Within MACE-MPA-0 (machine-learned potential), In2AlAs2Sb (space group P3m1, #156) is found to have a formation energy of -0.19 eV per atom.
Within HSE06, K2PbSb2 (space group Ibam, #72) is found to have a computed band gap of 0.58 eV.
Nb2S5 (space group C2/c) was studied in PBEsol, where its lowest optical phonon at the zone centre (negative if imaginary) equals 77.04 cm⁻¹.
Ga2PN (space group Pmc21, #26) was studied in evGW0@r2SCAN, where its computed band gap equals 1.25 eV.
Within PBEsol, MgHgZn2Te4 (space group P3m1) (-1% biaxial strain in the (0001) plane) (remark: without LO-TO splitting) is found to have a highest zone-center phonon frequency of 277 cm⁻¹.
Within PET-OMat-S (machine-learned potential), ScPt5P (space group P4/mmm, #123) (remark: without LO-TO splitting) is found to have a highest zone-center phonon frequency of 331 cm⁻¹.
Mg2BC2 (space group I4/mmm, #139) was studied in HSE06 (remark: doubtful: the cell and its end members may not have kept one structure), where its energy of mixing from Mg2C3 and Mg2B3 in the C2/m structure equals -132.5 meV/atom.
Within PBEsol, FrCsAgGaCl6 (space group F-43m, #216) is found to have a volume of 26.3 Å³ per atom.
Within TM, SrZrP2O8 (space group C2/m, #12) is found to have a mean electron effective mass of 1.85 electron masses.
Within LDA, Sr3Cu2Mg2P4 (space group P-3m1, #164) is found to have a computed band gap of 0.17 eV.
Te2Se (space group P63mc, #186) was studied in GW (G0W0@r2SCAN), where its computed smallest direct gap equals 0.801 eV.
TiMnRhGe (space group F-43m, #216) was studied in LDA (remark: doubtful: the gap is so narrow that the bands may be crossed or inverted), where its computed band gap equals 0.12 eV.
antifluorite Li2Te (biaxial ε_∥ = -0.5%, (001) plane) was studied in r2SCAN, where its computed band gap equals 2.91 eV.
Within PBEsol, Mg2SnPbS2Se2 (space group Cm, #8) (uniaxial [001] strain of -2%) (remark: doubtful) is found to have a mean electronic relative permittivity of 11.11 and a long-wavelength refractive index (mean over directions) of 3.334.
Within AM05, ScHf2N3 (space group P-3m1, #164) is found to have a computed band gap of 0.00 eV.
Ga2AlBN4 (space group P-42m, #111) was studied in PET-OMAD-S (machine-learned potential) (remark: without LO-TO splitting), where its highest zone-center phonon frequency equals 751 cm⁻¹.
Within r2SCAN, CsBeSb (space group P-6m2, #187) (remark: doubtful) is found to have a mean electron effective mass of 0.39 electron masses.
GaVO4 (space group I41/a) was studied in HISS, where its bulk modulus equals 45 GPa.
Within PBEsol, Cs2Rb2NaLi3S4 (space group Fmm2, #42) is found to have a volume of 25.2 Å³ per atom.
Within PBEsol, TiMoSi2C4 (space group P3m1, #156) (external pressure of 4 GPa) is found to have a lowest optical phonon at the zone centre (negative if imaginary) of 86.74 cm⁻¹.
Within rVV10, Sn2PtS4Se2 (space group P3m1, #156) is found to have a formation energy of -0.42 eV per atom.
Sn7Ge4Si (space group P3m1) (+0.8% biaxial strain in the (0001) plane) was studied in v2-sregTM, where its computed band gap equals 0.00 eV.
Pb4ZnS4Se (space group R3m, #160) was studied in HSE06, where its density equals 7.192 g/cm³, its mean distance to the nearest neighbour equals 2.789 Å, its lattice constant a equals 4.116 Å, its lattice constant c equals 52.00 Å and its mean distance from the Zn site to its 6 nearest neighbours equals 2.760 Å.
Within PBEsol, Zr5Li (space group P4/mmm, #123) is found to have an elastic constant C33 of 58.19 GPa, an elastic constant C44 of 46.65 GPa, a Drude plasma energy (mean over directions) of 3.912 eV, a Drude plasma energy (in the basal plane) of 4.356 eV, a resistivity times mean free path, ρλ (mean over directions) of 11.64 10⁻¹⁶ Ω m² and a resistivity times mean free path, ρλ (in the basal plane) of 9.258 10⁻¹⁶ Ω m².